Mg2Si [P4/nmm], (100) surface, 8.3 Å film by BLYP -> work function 2.93 eV
CaCuZnAl [R3m], (11-20) surface, 8.5 Å film by GGA-PBEsol -> work function 4.03 eV
BeSiSb2 [I-42d], (110) surface, slab thickness = 6.1 Å by DFT-LDA -> work function 5.07 eV
intermetallic NbRh, (001) thin film, ~11 Å thick by HSE -> work function 4.30 eV